Computed values

Calculations on the Al-terminated NiAl(100) surface with one Al atom at 5.7 Å depth replaced by S with BEEF-vdW on rescaled rev-vdW-DF2 geometries (remark: the same calculation in rev-vdW-DF2 missed its lab check on pure metals; the clean slab may be magnetic) yield a ΔE for host + H2S(g) → host with S replacing one Al + H2(g) + Al(s) of 2.68 eV.
Calculations on a Na-for-In substitution in ZnInGaO4 (indium gallium zinc oxide) [R3m, No. 160] (ordered host, 1×10²⁰ defects per cm³ in charge state -2, excluding free-carrier scattering) with HSE06 (partly with r2SCAN force constants) + T-matrix and Boltzmann transport (remark: the same calculation in r2SCAN missed its lab check on dopants that give free carriers; the defect's scattering is probably a little low; the change in the bonds probably reaches beyond the atoms calculated; the real, disordered material conducts heat much less well) yield an average phonon-defect scattering rate at 2 THz due to force-constant changes only of 61 ns⁻¹.
Calculations on an O atom (neighbours Zn at 1.88 Å (which has 4 O), Zn at 1.88 Å (4 O), Zn at 1.94 Å (4 O); 3.63 Å from the defect) at an O vacancy with one H 4.8 Å away (charge -1; as H on metal; the missing O was bonded to 1 In and 2 Zn; the metals nearest to the vacant site are In at 1.4 Å, Zn at 2.0 Å, Zn at 2.5 Å, Zn at 3.1 Å and Zn at 3.3 Å) in amorphous InGaZnO_x (In/Ga/Zn molar ratio 1/1/2) with HSE06 ΔSCF on r2SCAN geometries (remark: not checked against measurements; a learned potential made the glass; metals trap two of the electrons, and in HSE06 such forms are almost never as stable as charge +1; without the cell's charged background, about 0.2 eV higher per unit of positive charge) yield an O 1s binding energy relative to the average for oxygen in the defect-free film of -1.17 eV.
Calculations on the reaction Co(Me-amd)2(g) + 5/7 Si2H6(g) → Co(s) + 10/7 [CH3][N]1[SiH]2[N]([CH3])[C]12[CH3](g) + 8/7 CH2NH(g) + 8/7 CH4(g) (Me-amd: N,N'-dimethylacetamidinate) with ωB97M-V with measured sublimation enthalpies (remark: this method missed its lab check) yield a ΔrH(298 K) of -0.26 eV.
Calculations on Sb_Zn-doped Zn2SnO4 (P4122) at 3.12% Zn-site occupancy, 7.7×10²⁰ cm⁻³ (neutral dopant in a periodic supercell, site coordinated by 4 O, undoped r2SCAN lattice parameters, site symmetry 2, without SOC) with TASK on r2SCAN geometries (remark: not checked against measurements) yield an Ω_cell × rms electron–dopant matrix element Mkk′ for k and k′ 0.63 Å⁻¹ apart at 1.11 eV from the band edge of 180 eV Å³.
Calculations on a defect pair of a P-for-Si substitution and a Sc-for-Si substitution in 4H-silicon carbide (polytype 4H, defect charge +1, local symmetry C1) with PBEsol at r2SCAN's lattice yield a mean P–C distance (defect P to 2 C neighbours) of 1.781 Å.
With PBEsol on r2SCAN geometries, we obtain for Zn diffusion via vacancies in IrAl [Pm-3m, No. 221] (occupying the Ir lattice site, associated with a missing Ir atom) (remark: the same calculation in r2SCAN missed its lab check; an upper bound) an activation energy for diffusion with a frozen-in vacancy concentration of 4.62 eV.
With ωB97M-V/C-PCM//B3LYP-D4, we obtain for the aqueous oxidation of the Ge-Ge bond of GeH2(OH)-GeH3 (a cluster model of germanium) by H2O2 with NH3 (3 further explicit waters, etchant at 1 mol/L, its parts already together, an alternative to the lowest path found, multistep oxidation) (remark: this method missed its lab check; ωB97M-V's barriers for Ge and SiGe are far above those from measured etch rates) an activation free energy at 25 °C (largest rise from the reactants or any earlier minimum) of 114.2 kJ mol⁻¹.